Simulation summary

Crystal & Symmetry & Method & B$_0$ [GPa] \\
\hline
AlTe & R3m & r2SCAN & 17 \\
niobium vanadium silicide Nb$_4$V$_2$Si$_5$ & Ibam & r2SCAN & 204 \\